First-principles data

TaNbFe (space group Ima2, orthorhombic) by r²SCAN → magnetic moment 0.00 μB per atom
CsCaTiF6 (space group C2/m) by r2SCAN+U → magnetic moment 0.11 μB per atom
YFe5Ga7 (space group Imm2, orthorhombic) by r²SCAN → magnetic moment 0.89 μB per atom
Ce2IrIn8 (space group P4/mmm) by r²SCAN → magnetic moment 0.00 μB per atom
Sr2Ni8P (space group Amm2) by r²SCAN → magnetic moment 0.21 μB per atom
Rb2LiMnCl5 (space group Cmc21) by r2SCAN+U+rVV10 → magnetic moment 0.00 μB per atom
Ti2PdZn3 (space group Cmmm, orthorhombic) by r²SCAN → magnetic moment 0.22 μB per atom
Cu4MgGa2Al2O4(AsO4)4 (space group P1, triclinic) by r2SCAN+U → magnetic moment 0.06 μB per atom